DFT results

1. KLi4TaO5 (P-1): PW91 (remark: doubtful: it includes the strain energy of another functional's geometry) enthalpy of formation -2.31 eV atom⁻¹
2. S2Se2TaW (Cm): PBE+D3(BJ) enthalpy of formation -0.86 eV atom⁻¹